{"formula": "clean Mo(110)", "case": "surface Mo atom (bonded to 10 Mo, and to N of the adsorbate; 0.2 Å above the adsorbate-free surface's top heavy atom; one of 3 alike) beside intact adsorbed ZrCp(NMe2)3, coverage 0.89 per nm²", "xc": "PBEsol ΔSCF on r²SCAN+rVV10 geometries", "remark": "its lab check passed, but had no case like this", "binding energy of the Mo 3d5/2 photoemission line (zero at the Fermi level, calibrated using one measured line) [eV]": 227.84, "XPS chemical shift of Mo 3d5/2 from the substrate component [eV]": -0.06}